Calculated properties

According to GLLB-SC, SiS2-type beryllium dichloride (biaxially strained by +1% in the (100) plane) has a hole mass (harmonic mean over directions) of 3.091 m_e.
At the DFT (PBEsol) level, AgTaO3 [Pm-3m] shows a hole mass (harmonic mean over directions) of 1.596 m_e.
At the PBE+D3(BJ) level, hafnium(IV) chloride (HfCl$_4$) [P2/c] (+0.5% axial strain in the [001] direction) (remark: doubtful) shows a hole mass (harmonic mean over directions) of 1.712 m_e.
According to TPSS, ordered Hf$_{0.5}$Zr$_{0.5}$O$_2$ [P2$_1$/m] (remark: doubtful: the differences between the cells may be largely numerical noise or rounding) has a hole mass (harmonic mean over directions) of 1.601 m_e.